Compound & Case & Method & Remark & lg(k/s⁻¹) per bond from Eyring theory at 80 °C and c(preassociated etchant) = 1 mol/L & lg(k/s⁻¹) per bond from Eyring theory at 130 °C and c(preassociated etchant) = 1 mol/L \\
\hline
aqueous oxidation of the Si-C bond of Si(OH)3-CH2SiH3 (a cluster model of SiC or SiCO) by H2SO5 & 3 extra explicit H2O, preassociated etchant at 1 mol/L, multistep oxidation & ωB97M-V/C-PCM//B3LYP-D4 & this method missed its lab check; the change with temperature is unreliable; probably too high, as this functional overestimates saddles with a long O-O bond & -10.7 & -9.0 \\